First-principles data

CaCo2B2 [Fddd] by DFT-r2SCAN -> magnetic moment 0.0 μB/atom
Nb3TcSi8 [P4/mmm], spin-orbit: if heavy by phonons alone in r2SCAN, at 300 K -> phonon-limited resistivity at 300 K in r2SCAN, with any correction for spin-orbit coupling 18.01 μΩ cm, mean free path of electrons at 300 K in r2SCAN, with any correction for spin-orbit coupling 12.6 nm
Pb2Re2O9 [C2/c] by DFT-r2SCAN -> calculated band gap 3.2 eV
Mg2Sn(CN2)N2 [P-3m1], temperature: 300 by DFT-r2SCAN -> lattice thermal conductivity along c at 300 K by the Boltzmann equation in r2SCAN 8.24 W/(m K)
In4ON3 [I-42m] by r2SCAN+rVV10 -> density 6.78 g/cm³, energy above competing phases 109 meV/atom, cohesive energy 3.88 eV/atom, states at Fermi level 0.14 per eV per atom
SrGe3Se4 [R3m] by B3LYP -> formation energy -0.7 eV/atom
palladium(II) bromide [P21/c] by strained cells' levels (r2SCAN, without spin-orbit coupling) -> electrons' deformation potential 0.5 eV
Sc2OS2 [Immm] by DFT-HSE06 -> formation energy -2.5 eV/atom
AgZn3(11-20) [P63/mmc] by DFT-r2SCAN -> work function 4.3 eV
La3Sc2Al3O12 [Ia-3d] by DFT-HSE06 -> magnetic moment 0.0 μB/atom
Co3Al2Ge2(0001) [R-3m], spin-unpolarized by DFT-r2SCAN -> work function 4.9 eV
ScS [P63/mmc] by anisotropic Eliashberg theory in r2SCAN -> superconducting temperature by anisotropic Eliashberg theory in r2SCAN, with any correction for spin-orbit coupling 1.5 K
InGaTe5 [I-4] by r2SCAN+rVV10 -> density 5.92 g/cm³, energy above competing phases 5 meV/atom, cohesive energy 2.89 eV/atom
Rb3ReO5(100) [P21/c] by DFT-r2SCAN -> surface energy 0.2 J/m2
Mn5Ni [Amm2] by r2SCAN+DMFT at 600 K with a fixed double counting, paramagnetic, with an assumed rate for phonons -> resistivity at 600 K by DMFT 130 μΩ cm, paramagnet's Seebeck coefficient at 600 K by DMFT -1 μV/K
MgAl2SiP4 [Cm] by DFT-r2SCAN -> shear modulus 44 GPa, Young's modulus 112 GPa
CsInWO4BrCl [Cmce] by DFT-HSE06 -> magnetic moment 0.0 μB/atom
Rb2Hg6S7 [P42nm] by DFT-HSE06 -> calculated least direct gap 1.52 eV
In2GeTe [I-42d] by r2SCAN+rVV10 -> calculated band gap 0.2 eV
Rb7NbBi2Sb2 [Pmn21] by r2SCAN+rVV10 -> volume 42 Å³/atom
Ba3Pd2S [Cmmm], temperature: 300 by Boltzmann equation in r2SCAN -> mean width of the phonons, as a share of their frequency, at 300 K by the Boltzmann equation in r2SCAN 7.13 %, share of the lattice thermal conductivity that is tunnelling between modes at 300 K by the Boltzmann equation in r2SCAN 9.86 %
Y3Al3Cr2O12 [Ia-3d] by DFT-r2SCAN -> bulk modulus 184 GPa
Ba4CaTiNb2O12 [R3m] by Meep, on r2SCAN with the gap of HSE06 -> wire-grid extinction ratio at 193 nm 36.0 dB, wire-grid transmittance at 193 nm 27 %
Li2Zn3Ge3O4N4 [P2221], temperature: 300 by DFT-r2SCAN -> mean lattice thermal conductivity with one isotope of each element at 300 K by the Boltzmann equation in r2SCAN 22.67 W/(m K), share of the heat-carrying phonons' scattering that is by four-phonon collisions at 300 K by the Boltzmann equation in r2SCAN 3.6 %, free path beyond which half of the heat is carried at 300 K by the Boltzmann equation in r2SCAN 134.7 nm